{"compound": "amorphous Al₂O₃ with 7.2×10¹⁴ OH/cm²", "system": "reaction O-H* + HfCp2Cl2 → O-Hf(C5H5)Cl2* + CpH (HfCp2Cl2 = dichlorobis(cyclopentadienyl)hafnium), 1.11 nm² cell", "method": "r²SCAN+rVV10", "remark": "not checked against measurements; one patch of a glass that a learned potential made; the slab has a lower form", "reaction energy (from the separated reactants to the adsorbed products) [eV]": -1.34, "reaction energy (from the separated reactants to the separated products) [eV]": -0.78, "desorption energy of the gaseous product [eV]": 0.56}
{"compound": "elementary step SiH₃SiH* + * → SiH₃* + SiH* on Si-terminated Mo₅Si₃(110)", "method": "RPBE//rev-vdW-DF2", "remark": "not checked against measurements", "reaction energy (each species adsorbed separately) [eV]": -0.50}
{"compound": "bare C54-TiSi2(001)", "system": "reaction MoO2Cl2 → MoOCl2* + O* at a full inhibitor layer of butanal (bound by butanal → C4H7O* + H*; 3.8 per nm²), 1.57 nm² cell", "method": "optB88-vdW//r²SCAN+rVV10", "remark": "not checked against measurements; other bonds change too; the inhibitors move aside, over an unknown barrier; the slab has a lower form", "reaction energy (from the separated reactants to the adsorbed products) [eV]": -2.32}
{"compound": "cyclo[CCCH₂CH₂CCHCH₂CH]_ad + O_ad → cyclo[CCCH₂CH₂CCCH₂CH]_ad + OH_ad on the (211) surface of Rh", "method": "optB88-vdW//rev-vdW-DF2", "remark": "not checked against measurements", "reaction energy (each species adsorbed separately) [eV]": -0.70}
{"compound": "amorphous SiO₂ with 4.1×10¹⁴ OH/cm²", "system": "reaction O-[C3H9Si]* + MoF6 → O-MoF5* + [C3H9Si]F at a full inhibitor layer of (dimethylamino)trimethylsilane (bound by SiMe3(NMe2) + H* → SiC3H9* + C2H7N; 2.8 per nm²), less one molecule per cell,, 1.45 nm² cell", "method": "HSE06-D3(BJ)//r²SCAN+rVV10", "remark": "not checked against measurements; one patch of a glass that a learned potential made; the separated products may be too high; the slab has a lower form", "reaction energy (from the separated reactants to the separated products) [eV]": -0.05}
{"compound": "cyclo[C(CH₂)CCHCHCH]_ad + O_ad → cyclo[C(CH)CCHCHCH]_ad + OH_ad on the (111) surface of Pt", "method": "rev-vdW-DF2", "remark": "not checked against measurements", "reaction energy (each species adsorbed separately) [eV]": 0.34}
{"compound": "SiBr₂CH₃_ads → SiBrCH₃_ads + Br_ads on silicon-terminated tetragonal MoSi₂(112)", "method": "RPBE//rev-vdW-DF2", "remark": "not checked against measurements", "reaction energy (each species adsorbed separately) [eV]": -0.20}
{"compound": "fluorinated silicate glass (SiOF) containing 7 at.% F (Si₃₆F₈O₆₈ cell)", "system": "reaction Si-F + H2 → Si-H + HF of one molecule with one Si-F bond, at one 1.58 Å bond picked as typical, with the attacked Si bonded to F at 1.58, O at 1.61, O at 1.61 and O at 1.61 Å, and the leaving F to 1 Si", "method": "r²SCAN on r²SCAN+rVV10 geometries", "remark": "the same calculation in r2SCAN+rVV10 missed its lab check on reaction energies; the glass is a bond-switching model", "reaction energy (from the free gas and the empty glass, with the by-product removed to the gas, negative if favourable) [eV]": 1.43}
{"compound": "the reaction O2* → 2 O* on Al/Ir-terminated IrAl(110)", "method": "optB88-vdW//rev-vdW-DF2", "remark": "not checked against measurements", "reaction energy (each species adsorbed separately) [eV]": -4.44}
{"compound": "the reaction CHCHC(O)CCHC* + O* → CCHC(O)CCHC* + OH* on Mo(110)", "method": "r²SCAN+rVV10//rev-vdW-DF2", "remark": "not checked against measurements", "reaction energy (each species adsorbed separately) [eV]": 1.02}
{"compound": "elementary step BH₂* + * → BH* + H* on Ru(101̄1)", "method": "rev-vdW-DF2", "remark": "not checked against measurements", "reaction energy (each species adsorbed separately) [eV]": -0.40}
{"compound": "OH-terminated anatase TiO₂(001) with 4.7 terminal OH groups per nm²", "system": "reaction O-H* + TiCl4 → O-TiCl3* + HCl (first ligand exchange), 1.28 nm² cell", "method": "RPBE//r²SCAN+rVV10", "remark": "not checked against measurements", "reaction energy (from the separated reactants to the separated products, at the best site found) [eV]": 0.75}